| formula | symmetry | functional | density of states within about 0.2 eV of the Fermi energy [states/eV per atom] |
|---|---|---|---|
| Mo3TiN4 | P-3m1, no. 164 | LDA | 0.411 |